1. α-cristobalite SiO₂(101) surface with 4.9 single silanol groups per nm², loss peak (mostly the free O-H stretch of hydrogen-bonded OH2 bonded to Y) in the infrared difference spectrum (after less before, reacting groups only, field normal to the surface, 20 cm-1 line width) of the step Y-O-H* + HfCl4 → Y-O-HfCl3* + HCl (earlier: YCp3 binds at O-H and loses Cp as CpH, then H2O replaces the grafted group's Cp with OH, releasing CpH (twice)), 1.6 nm² cell: r²SCAN+rVV10 (remark: not checked against measurements; one OH had gained or lost an atom beforehand, which the equation doesn't show; noisy force constants; the product may have lower forms) per-cell reduction in infrared intensity IIR, from peak height as a single-line equivalent 55 km/mol
2. β-Si₃N₄(0001) with NH₂ and NH coverages of 6.0 and 6.0 nm⁻², loss peak (mostly the C-H stretch of CH3 bonded to N) in the infrared difference spectrum (after less before, reacting groups only, field normal to the surface, 20 cm-1 line width) of the step N-Hf(NH2)(NMe2)2* + NH3 → N-Hf(NH2)2(NMe2)* + HNMe2 (earlier: Hf(NMe2)4 binds at N-H and loses NMe2 as HNMe2, then NH3 replaces the grafted group's NMe2 with NH2, releasing HNMe2), 1.5 nm² cell: r²SCAN+rVV10 (remark: not checked against measurements; the product may have lower forms) per-cell reduction in infrared intensity IIR, from peak height as a single-line equivalent 14 km/mol